Calculated properties

We ran r2SCAN+rVV10 on a slab model of the monoclinic HfO2 (011) surface (P21/c, free-standing, 8 cation layers) (each surface carrying 1 added H2O per 37 Å²) (remark: not checked against measurements; sensitive to the arrangement of H; the k-mesh can miss a band edge) and found that its electron affinity (from the bulk band edge, mean of both faces) is 1.66 eV.
When tungsten at an interstitial site (W_i) in tetragonal SnO (each chemical potential set to the energy per atom of the pure element) is calculated with r2SCAN+rVV10 with HSE06 band edges (remark: an unsure finite-size correction; a lower state may be missing; not checked against measurements), the formation energy with Fermi level in mid gap is 4.13 eV and the most stable charge with Fermi level in mid gap is 1 e.
We ran RPBE//rev-vdW-DF2 on the reaction 2 Ni(tmeda)Cl2(g) + SiHCl3(g) + 3 H2(g) → Ni2Si(s) + 2 tmeda(g) + 7 HCl(g) (tmeda: tetramethylethylenediamine) (remark: this method missed its lab check, putting depositions too far uphill) and found that its electronic reaction energy is 1.23 eV, its reaction free energy with each gas at 1 bar (200 °C) is -1.44 eV, its reaction free energy with each gas at 1 bar (300 °C) is -1.95 eV and its reaction free energy with each gas at 1 bar (400 °C) is -2.46 eV.
When the W vacancy at the coherent twin boundary on (112) in W (Im-3m) is calculated with RPBE on r2SCAN geometries (remark: not checked against measurements; the reference site may not be converged), the segregation energy (on the site nearest the fault plane, negative if bound) is 0.289 eV and the segregation energy (on the lowest site near the fault, negative if bound) is -0.457 eV.